{"compound": "amorphous InGaZnO4", "system": "Zn atom (bonded to 4 O; 3.82 Å from the defect) at an O vacancy (charge 0; the missing O was bonded to 1 In and 2 Zn; nearest metals Zn at 1.9 Å, In at 1.9 Å, Zn at 2.3 Å, Ga at 2.8 Å and Ga at 3.0 Å)", "method": "DFT (r2SCAN)", "remark": "such values missed their lab check; a learned potential made the glass", "⁶⁷Zn NMR quadrupolar coupling parameter C_Q [MHz]": 21.6, "quadrupolar asymmetry parameter ηQ": 0.83}
{"compound": "amorphous oxide with a metal composition of In:Ga:Zn = 3:1:2", "system": "Zn atom (bonded to 5 O; to 6 O without the defect; 2.53 Å from the defect) at an O vacancy holding one H (charge +1; as H on metal; the missing O was bonded to 1 In and 3 Zn; nearest metals Zn at 2.0 Å, In at 2.1 Å, Zn at 2.4 Å, Zn at 2.5 Å and Zn at 3.4 Å)", "method": "LAK on r2SCAN geometries", "remark": "such values missed their lab check; a learned potential made the glass", "⁶⁷Zn NMR quadrupolar coupling parameter C_Q [MHz]": 27.6}
{"compound": "amorphous oxide with a metal composition of In:Ga:Zn = 2:1:3", "system": "Zn atom (bonded to 4 O; to 5 O without the defect; 3.77 Å from the defect) at interstitial H (charge +1; as a hydroxyl; nearest metals Zn at 2.3 Å, In at 2.3 Å, Zn at 2.4 Å, Ga at 2.7 Å and Zn at 3.0 Å)", "method": "HSE06 on r2SCAN geometries", "remark": "such values missed their lab check; a learned potential made the glass", "⁶⁷Zn NMR quadrupolar coupling parameter C_Q [MHz]": -23.5}
{"compound": "amorphous Ga-Zn mixed oxide with a molar Ga-to-Zn ratio of 1:2", "system": "Zn atom (bonded to 4 O at 1.88 to 2.04 Å), defect-free, quenched sample 1", "method": "DFT (r2SCAN)", "remark": "such values missed their lab check; a learned potential made the glass", "⁶⁷Zn NMR quadrupolar coupling parameter C_Q [MHz]": -23.3, "quadrupolar asymmetry parameter ηQ": 0.21}